We ran r2SCAN + Landauer transport on H at the Σ3 (111)[1-10] symmetric tilt grain boundary in bcc W (interstitial, 5.75 solute atoms per nm²) (remark: this method missed its lab check on pure metals' clean boundaries; may not be converged) and found that its Δγ_GB (specific resistance change from the clean GB) is 0.050 fΩ m², its resistance–area product (RA) is 1.52 fΩ m², its electron reflection coefficient R (mean) is 56.3 % and its Landauer conductance per unit cross-sectional area is 0.3696 ×10¹⁵ S/m².
When the gas-phase dissociative ionization e⁻ + Ru(allyl)I(CO) → RuI(CO) + allyl⁺ + 2 e⁻ is calculated with CCSD(T)//ωB97X-D3(BJ) (remark: not checked against measurements; some of this molecule's thresholds have a large triples correction; a ground state's spin is unsure), the thermodynamic threshold energy at 0 K is 11.62 eV.
We ran r2SCAN meta-GGA on an As_2O≡Ga• centre near the interface of Al2O3 on Ga-terminated GaAs(001) (0.8 Å into the GaAs from interface 1, the upper cation-terminated (001) face of GaAs against Al2O3, total charge 0, reaction: among the atoms of Ga-H + HF, a step that breaks Ga-H, Al-O, Al-O, O-Al and F-H and forms Ga-O, O-Al, O-Al, Al-F, Al-F, Al-O, Al-O and H-H) (remark: one path at one site in one model; the products have a lower arrangement; not checked against measurements) and found that its final-state energy relative to the isolated neutral passivated site and gas-phase HF is -0.59 eV.
We ran LAK ΔSCF on r2SCAN geometries on an O atom (neighbours Ga at 1.92 Å (which has 5 O), Zn at 2.07 Å (4 O), In at 2.12 Å (4 O), Zn at 2.25 Å (5 O); 3.31 Å from the defect) at an O vacancy (charge 0; the missing O was bonded to 3 In; nearest metals In at 1.9 Å, In at 1.9 Å, In at 2.3 Å, Zn at 3.5 Å and Zn at 3.5 Å) in amorphous phase of In-Ga-Zn-O with 3:1:2 cation stoichiometry (remark: not checked against measurements; a learned potential made the glass) and found that its O 1s BE shift vs. mean O BE of the defect-free film is 0.40 eV.